compound, space group, system, theory, remark, "⁵⁷Fe hyperfine coupling constant A_1 (principal values A_1, A_2, A_3 in order of increasing magnitude) [MHz]", principal value of A(⁵⁷Fe) with the middle absolute value [MHz], principal ⁵⁷Fe hyperfine coupling constant of largest magnitude [MHz], core-polarization contribution to the ⁵⁷Fe isotropic hyperfine coupling constant [MHz]
4H-SiC, -, "Fe at the Si position (FeSi), 4H polytype, charge +1, spin 3/2, on the hexagonal site of Si, about C3v symmetry, nucleus: Fe with 4 C at 1.94 to 1.95 Å, part of the defect and with the most spin", HSE06 hybrid DFT, "transition-metal guests' couplings missed their lab check; the ground state is unsure; the orbital term is left out, and may be large", -2.17, -11.9, -11.9, -35.3
diamond cubic Si, Fd-3m, "interstitial Fe next to interstitial H, charge +1, spin 1, about Cs symmetry, nucleus: Fe with 9 Si at 2.30 to 2.83 Å, part of the defect and with the most spin", HSE06 hybrid DFT, "transition-metal guests' couplings missed their lab check; the orbital term is left out, and may be large", -15.4, -17.2, -24.7, -39.0